Calculated properties

At the DFT-PBEsol level, the (110) face of tetragonal SiS2 (13.6 Å thin film) shows an EA of 4.35 eV.

According to DFT-HSE06, the (001) surface of GeSiO4 in P-421m (16.7 Å film) has an EA of 4.92 eV.

At the DFT-PBEsol level, the (010) surface of InGaAlAs3 in Cm (8.3 Å film) shows an EA of 3.92 eV.

According to DFT-r2SCAN, the (001) surface of BaH2 in Pnma (11.6 Å film) has an EA of 0.83 eV.

At the DFT-HSE06 level, the (11-20) face of ordered Sc0.5Al0.5N in P3m1 (5.0 Å thin film) shows an EA of 2.20 eV.

According to HSE06@PBE, the (010) face of ordered GaP0.4As0.6 in Cm (5.9 Å thin film) has an EA of 4.67 eV.

According to DFT (LDA), a 2D sheet of SnGeS2Se2 in Pm (number of layers: 2) (remark: doubtful) has an EA of 6.22 eV.

According to DFT-PBE, the (11-20) face of ordered Hg0.5Zn0.5Te in R3m (4.5 Å thin film) has an EA of 3.64 eV.

According to DFT (LDA), a (001) film of KO4Cl (about 7 Å thick, with S for the outermost O) has an EA of 3.71 eV.

According to HSE06@PBE, the (11-20) face of ordered Mg0.5Zn0.5O in P3m1 (9.9 Å thin film) has an EA of 3.50 eV.

At the HSE03 level, the (11-20) face of In2AlSb2As in P3m1 (6.6 Å thin film) shows an EA of 4.55 eV.

At the r²SCAN+rVV10 level, the (001) face of NaMgF3 in Pnma (5.4 Å thin film) shows an EA of 1.68 eV.

According to PBE+D3(BJ), the (11-20) surface of CuPt-ordered InAlP2 in R3m (6.1 Å film) has an EA of 4.79 eV.

According to DFT (LDA), the (11-20) surface of SnGeSeTe in R3m (8.4 Å film) has an EA of 4.20 eV.

According to DFT-r2SCAN, the (110) face of β-cristobalite SiO2 in I-42d (8.9 Å thin film) has an EA of 4.35 eV. As measured, SiO2 (phase not stated) has an electron affinity of 0.9 eV.

According to DFT-PBEsol, a sheet of GeSe has an EA of 3.45 eV.